Computed values

ωB97M-V//ωB97X-D3(BJ) predicts that formation of the ion–neutral complex SF4CF3⁺ from CF3SF5 by electron impact in the gas phase (other products: F + 2e⁻) (parent molecule: trifluoromethylsulfur pentafluoride) (remark: not checked against measurements) has a thermodynamic threshold (T = 0 K) of 10.90 eV.
DD-RSH-CAM gives vanadium at the gallium position in beta-gallium(III) oxide (at the 4i position with 6 O nearest neighbours at 2.00 Å on average) (remark: this method missed its lab check on levels) a zero-phonon transition energy for electron capture by the q = +1 defect of 2.95 eV, a structural relaxation energy after a defect of charge +1 captures an electron of 1.16 eV, an average phonon energy for electron capture in charge state +1 of 88 meV, a lower bound on the Huang–Rhys factor S for electron capture in charge state +1 of 13.2, a configuration-coordinate crossing-point barrier for electron capture by the +1 charge state of 0.69 eV and a vertical emission energy for radiative electron capture by the +1 state of 1.79 eV.
ωB97M-V/SMD//B3LYP-D4 with no outer waters and a literature proton hydration energy gives the aqueous conversion of Ti(OH)4(H2O)2, HSO4⁻ and H⁺ into TiO(SO4)(H2O)4 plus H2O (ligand, in any protonation state: sulfate) (remark: not checked against measurements, and ωB97M-V/SMD's mean absolute error on binding constants is 8.1 log units) a log K value for the reaction at 25 °C of 6.4 and a ΔG° of reaction at 25 °C of -36.5 kJ/mol.
rev-vdW-DF2 predicts that the band of the O-H stretch of hydrogen-bonded OH bonded to two Al (7 modes per cell) on hydroxylated α-Al2O3(0001), with 15.3 bridging OH per nm² (1.4 nm² cell) (remark: not checked against measurements) has an integrated IR absorption intensity per cell, polarised along the surface normal of 1.9 km/mol.
r2SCAN + T-matrix and Boltzmann transport predicts that oxygen at the carbon position in 4H-silicon carbide (space group P6_3mc) (polytype: 4H, site: C (hexagonal), charge: +1, unpaired electrons: 1, defect conc.: 1E20/cm³, free-carrier scattering: not included) (remark: this method missed its lab check on dopants that give free carriers; the defect's scattering is probably a little low; leaves out scattering by the defect's spin or reorientation) has a mean defect-induced phonon scattering rate at 2 THz of 0.33 ns⁻¹, a mean defect-induced phonon scattering rate at 3 THz of 2.0 ns⁻¹, a mean defect-induced phonon scattering rate at 4 THz of 8.3 ns⁻¹, a mean defect-induced phonon scattering rate at 6 THz of 150 ns⁻¹, a mean defect-induced phonon scattering rate at 8 THz of 130 ns⁻¹ and a mean defect-induced phonon scattering rate at 12 THz of 87 ns⁻¹.
LAK on r2SCAN geometries predicts that an O atom (bonded to 2 Ga and 1 Zn; 3.93 Å from the defect) at an O vacancy holding one H (charge -1; as H on metal; the missing O was bonded to 3 In; nearest metals In at 1.6 Å, In at 1.9 Å, In at 2.1 Å, Zn at 3.0 Å and Zn at 3.3 Å) in amorphous InGaZnO4 of low density (4.75 g/cm³) (remark: such values missed their lab check; a learned potential made the glass; it may ionize in a larger cell; metals trap two of the electrons, and in HSE06 such forms are almost never as stable as charge +1) has a ¹⁷O quadrupolar coupling constant C_Q of 4.99 MHz.
harmonic transition-state theory on rev-vdW-DF2 predicts that the reaction AlBr* + H* → Al* + HBr* on Al-terminated γ-TiAl(110) (remark: this method missed its lab check on barriers; only an estimate, as no saddle converged) has a 200 °C forward rate constant per site at unit coverages, log10(k/s⁻¹) of -12.9, a 300 °C forward rate constant per site at unit coverages, log10(k/s⁻¹) of -8.3, a 400 °C forward rate constant per site at unit coverages, log10(k/s⁻¹) of -5.0 and a common logarithm of the rate constant of the back reaction in s⁻¹ per site, at 300 °C and unit coverages of 12.3.
r2SCAN+rVV10 gives perovskite SrTiO3 with 1 Ca for Ti and 1 O vacancy in 8 formula units (lowest arrangement found, stress-free, space group P1, pseudocubic axes a ≤ b ≤ c) (remark: this method missed its lab check; the cell is polar, so this may be a frozen ferroelectric's response; omits the quantum motion that keeps real SrTiO3 non-polar) a wavenumber of the soft transverse optical phonon polarised along a of 57 1/cm, a soft phonon frequency for polarization along b of 40 1/cm, a polar soft-mode frequency ωSM along c of 138 1/cm, an a-axis soft-mode contribution normalized to the a-axis ionic dielectric constant of 0.15, a proportion of the ionic dielectric response along b arising from the soft phonon of 0.14 and a soft-mode share of the c-axis lattice permittivity of 0.18.
HSE06 gives vanadium on Mo's site beside an adatom of H in free-standing monolayer 2H-MoTe2 (remark: the same atoms are lower as another defect; such sites, shapes and spins missed their lab check) a total spin moment, charge state +1 of 1 μ_B, a nearest-neighbour V–Te distance in charge state +1 of 2.64 angstrom, an atomic charge of V by Bader partitioning, total charge +1 of 1.07 e, a nearest-neighbour H–Mo distance in charge state +1 of 1.73 angstrom, a vertical height of H above the outermost atomic layer of the monolayer, charge state +1 of 0.03 angstrom and an atomic charge of H by Bader partitioning, total charge +1 of -0.21 e.
RPBE gives MoPt (space group Pmma) (remark: not checked against measurements) an areal ballistic conductance for transport normal to the (111) plane of 0.872 ×10¹⁵ S/m² and an average Sharvin conductance per unit area over all plane orientations of 0.788 ×10¹⁵ S/m².
r²SCAN gives tetragonal (P42/nmc) Hf0.5Zr0.5O2 co-doped with 6.25 at.% Gd and 6.25 at.% Ta (cation basis) (0 GPa, Hf14Zr14Gd2Ta2O64 quasirandom supercell, single configuration) (remark: the same calculation in r2SCAN+rVV10 missed its lab check; the tetragonal cell has distorted in this method) an energy relative to the polar orthorhombic Pca2_1 phase of 34.6 meV per formula unit.
LAK on r2SCAN geometries predicts that rhombohedral (R3m) InGaZnO4 in which 6.25% of the Ga is replaced by Nb ([Nb] = 7.7×10²⁰ cm⁻³) (ordered uncharged dopants of point symmetry m, crystal with separate gallium and zinc layers, r2SCAN-optimized lattice of the undoped material, spin-orbit effects ignored) (remark: the same calculation in HSE06 missed its lab check; another form is close in energy, and other methods may prefer it) has a conductivity effective mass along c (pristine host, rigid-band model, same electron density) of 0.400 mₑ and an optical effective mass for E ⊥ c (pure host, rigid bands, equal electron count) of 0.391 mₑ.
r2SCAN+rVV10 predicts that the band of the O-H stretch of hydrogen-bonded OH bonded to Hf and Si (one mode per cell) at the reacting site before the step O-HfCl3* + H2S → O-HfCl2(SH)* + HCl (earlier: HfCl4 binds at O-H and loses Cl as HCl) on α-cristobalite SiO2(101) with 4.9 single silanols per nm² (1.6 nm² cell) (remark: not checked against measurements) has an integrated IR absorption intensity per cell, polarised along the surface normal of 0.5 km/mol.
HSE06 on r2SCAN geometries predicts that a Zn atom (bonded to 3 O at 1.87 to 2.00 Å) in a-In–Ga–Zn–O with cation ratio In:Ga:Zn = 1:1:4 (non-defective cell, melt-quench realization 1) (remark: such values missed their lab check; a learned potential made the glass) has a nuclear quadrupole coupling constant C_Q of ⁶⁷Zn of 47.8 MHz.
transition-state theory on ωB97M(2)//PBE0-D3(BJ) predicts that the gas-phase reaction InMe2(NHEt) → InMe2(NH2) + C2H4 (remark: not checked against measurements) has a log10 of the high-pressure-limit unimolecular rate constant k∞ in s⁻¹ at 200 °C of -16.8, a log10 of the high-pressure-limit unimolecular rate constant k∞ in s⁻¹ at 300 °C of -11.5 and a log10 of the high-pressure-limit unimolecular rate constant k∞ in s⁻¹ at 400 °C of -7.8.
r²SCAN predicts that an O atom (bonded to 2 In and 1 Ga; 3.67 Å from the defect) at interstitial H (charge +1; as a hydroxyl; nearest metals Ga at 2.5 Å, Ga at 2.7 Å, In at 2.7 Å, In at 2.7 Å and Ga at 2.8 Å) in amorphous oxide of In and Ga in the atomic ratio 1:1 (remark: not checked against measurements; a learned potential made the glass; without the cell's charged background, about 0.2 eV higher per unit of positive charge; with the core hole its sign may differ) has an O 1s XPS binding energy shift (initial-state approximation) referenced to the mean of all O sites in the defect-free film of -0.49 eV and a ΔEB(O 1s, initial state) with respect to the same site in the defect-free cell of -0.04 eV.
ωB97X-D3(BJ) gives the complex between the products RhI(CO)2 and CH3CHCH2 of the gas-phase Rh(CH2CHCH2)(CO)2 + HI protolysis (spin singlet) a separation of the hydrogen and carbon atoms between which the reaction forms a bond of 1.10 angstrom and a MBO of the H–C bond that forms in the reaction of 0.96.
optB86b-vdW on r2SCAN geometries predicts that interstitial copper (Cu_i) diffusion in MoN (molybdenum mononitride) (space group Pnma) (b < c < a) (remark: not checked against measurements; the perfect host can distort, which makes this less sure) has an Em along [010] of 1.73 eV, a barrier to migration parallel to the (100) plane of 1.89 eV, an activation energy for migration in three dimensions of 2.56 eV and a formation energy of the highest transition state for Cu migration, referenced to bulk Cu of 8.13 eV.
PBE0-D3(BJ) on r2SCAN+rVV10 geometries predicts that one HCl molecule in amorphous SiOCN with 11% H (modelled as Si40O40N18C10H14) (remark: not checked against measurements; the glass is a bond-switching model; for the intact gas, which may also react with the glass) has a median permeation activation energy EP (5 cells, maximum along the most favorable pathway through the glass, measured from the free gas) of 0.96 eV and a median of ETS − E_min for diffusion over 5 cells (TS: highest point of the easiest path through the glass, min: lowest-energy site) of 1.53 eV.
r2SCAN+rVV10 predicts that the reaction MoO2Cl2 → MoOCl2* + O* at a full inhibitor layer of methanethiol (bound by MeSH → CH3S* + ½ H2; 7.8 per nm²), less one molecule per cell, on bare Mo(110) (1.54 nm² cell) (remark: not checked against measurements; a higher saddle may lie on the way; the inhibitors move aside, over an unknown barrier) has a TS energy relative to separated reactants of -2.74 eV and an ETS(inhibited) − ETS(uninhibited), each at its best site of 2.42 eV.
PBEsol + Boltzmann transport with a constant relaxation time gives Hf2Cd (space group I4/mmm) (r2SCAN structure) (remark: the same calculation in r2SCAN missed its lab check on Hall coefficients for a constant mean free path; a component's sign depends on the scattering that is assumed) an ordinary Hall coefficient R0 at 295 K in a weak field parallel to a (negative for electron-like carriers) of 12.8 ×10⁻¹⁰ m³/C, an ordinary Hall coefficient R0 in the low-field limit (T = 295 K, H ∥ c, negative for electrons) of 0.586 ×10⁻¹⁰ m³/C and an orientationally averaged weak-field ordinary Hall coefficient at 295 K of 8.75 ×10⁻¹⁰ m³/C.
r2SCAN-D4//ωB97X-D3(BJ) gives the gas-phase DEA reaction CFClBrI + e⁻ → CFBrI + Cl⁻ (remark: not checked against measurements) a thermodynamic threshold (T = 0 K) of -0.59 eV.
r2SCAN+rVV10 predicts that Ba-doped polar orthorhombic HfO2 (Pca2₁) with Ba on 3.12% of cation sites and charge-compensating vacancies on 1.56% of O sites ((111) film, εxx = εyy = +1%, single SQS cell (Hf31BaO63), lowest unconstrained switching pathway found, 32 f.u. switched) (remark: not checked against measurements) has a ferroelectric switching energy barrier of 53.6 meV per formula unit.
ωB97M-V/C-PCM//B3LYP-D4 predicts that HF-induced Si–C bond scission in SiF3–CH3 (low-k OSG cluster model) in water (1 further explicit water, etchant at 1 mol/L, associative path) (remark: this method missed its lab check) has a Δ‡G at 25 °C (greatest increase from the reactants or any preceding local minimum) of 158.3 kJ/mol and a log₁₀(k_TST/s⁻¹) per bond (25 °C, [etchant] = 1 M) of -14.9.
transition-state theory on r2SCAN+rVV10 gives the reaction N-H* + Ru(EtCp)2 → N-Ru(EtCp)* + EtCpH (Ru(EtCp)2 = bis(ethylcyclopentadienyl)ruthenium) at a full inhibitor layer of CF3COOH (bound by CF3COOH + NH2* → C2O2F3* + NH3; 3.4 per nm²) on a-Si3N4 slab terminated by NH2 (4.3 nm⁻²) and NH (4.3 nm⁻²) (surface cell area 1.16 nm², p = 10 Pa) (remark: not checked against measurements; its edge-sharing tetrahedra may be unusually reactive; one patch of a glass that a learned potential made; the slab has a lower form; with estimated vibrations) an Arrhenius activation energy Ea with the adsorbed state as initial state, T = 250 °C of 3.90 eV, a log10 of the prefactor of the reaction from the adsorbed state in s⁻¹ at 250 °C of 12.9, a log k (base 10, k in s⁻¹) for the surface reaction from the adsorbed state at 250 °C of -24.6, a log10 of the rate constant of the reverse reaction in s⁻¹ at 250 °C of 3.5 and a decadic logarithm of the reaction probability per incident molecule at 250 °C of -36.4.
rev-vdW-DF2//r2SCAN+rVV10 predicts that TiCl4 adsorbed on bare wurtzite ZnO(10-10) (coverage 0.75 per nm², intact) (remark: not checked against measurements; at best metastable, as a reacted form is lower in r2SCAN+rVV10) has a binding energy to the surface (negative if bound) of -2.79 eV.
rev-vdW-DF2 predicts that the surface reaction CH3C(CH2)CC(CH2)CH3* + O* ⟶ CH3C(CH)CC(CH2)CH3* + OH* on the Ru(10-11) slab has a C–H distance in the transition state, breaking bond of 1.45 angstrom, a transition-state H–O distance for the bond being formed of 1.28 angstrom, a magnitude of the imaginary frequency at the transition state in the rigid-slab approximation of 1515 1/cm, a net Bader charge of the adsorbate at the transition state of -1.38 e and a change in forward activation energy on including zero-point energy of -0.13 eV.
vdW-DF2 predicts that atomic H/Ir(111), clean surface (coverage of 0.98 nm⁻²) (remark: the same calculation in r2SCAN+rVV10 missed its lab check) has a binding energy to the surface (negative if bound) of -2.71 eV and an adsorption energy referenced to half a gas-phase H2 molecule of -0.26 eV.
r2SCAN+rVV10 predicts that LaAlO3 crystallized in a perovskite lattice ((110) film at -2% biaxial strain, space group Imma, pseudocubic axes a ≤ b) (remark: not checked against measurements) has an a of 3.767 angstrom, a lattice parameter b of 3.768 angstrom, a unit-cell edge length c of 3.705 angstrom, a formula-unit volume of 52.56 Å3, an average M–X–M angle between connected octahedra of 171.0 ° and a maximum lattice angle deviation from 90° of 1.9 °.
LC-ωPBE-D3(BJ)/SMD//B3LYP-D4 gives the Si–Si cleavage step involving two HF molecules in aqueous silicon etching (cluster model SiH(SiH3)2-SiH3) (explicit solvation by 3 extra waters, 1 molar etchant in preassociated form, associative channel) (remark: this method missed its lab check) a relative Gibbs energy of the pre-reactive complex (25 °C, separated reactants as zero) of 30.4 kJ/mol, a Gibbs free energy of the first transition state (Si-F bond formation and 2 H transfers) relative to the separated reactants at 25 °C of 125.1 kJ/mol, a Gibbs free energy of the intermediate (adduct) relative to the separated reactants at 25 °C of 109.4 kJ/mol, a ΔG(separated reactants → TS2) at 25 °C (H transfer with Si–Si bond breaking) of 148.6 kJ/mol and a Gibbs energy ΔG of the post-reactive complex relative to the reactants at infinite separation (25 °C) of -21.3 kJ/mol.
r2SCAN+rVV10//rev-vdW-DF2 gives the reaction TaBr* → Ta* + Br* on Al-terminated Al3Ta(110) (remark: this method puts whole depositions too far uphill) a reaction energy at infinite separation of the adsorbed species of 0.97 eV.
harmonic transition-state theory on optB88-vdW//rev-vdW-DF2 predicts that chlorine transfer from adsorbed SiClN(C(CH3)(NCH3))(CH3) to the Ru/Si-terminated CsCl-type RuSi(110) surface leaving adsorbed SiN(C(CH3)(NCH3))(CH3) (remark: the same calculation in rev-vdW-DF2 missed its lab check on barriers; the surface itself rearranges; a lower minimum than the products' lies just after the saddle) has a common logarithm of the rate constant of the back reaction in s⁻¹ per site, at 300 °C and unit coverages of 11.7.